{"compound": "reaction IrF* → Ir* + F* on Ir(211) precovered with 5.5 F per nm²", "system": "lateral cell area: 1.09 nm²", "method": "rev-vdW-DF2", "remark": "the barrier may be too high, as the path starts above the reactants' lowest state", "breaking Ir-F bond distance at the TS [Å]": 4.80, "imaginary frequency of the transition state (magnitude, rigid slab) [cm⁻¹]": 60, "Bader charge on the adsorbate in the transition state (net) [e]": -0.53, "ZPVE correction to the forward barrier height [eV]": -0.01}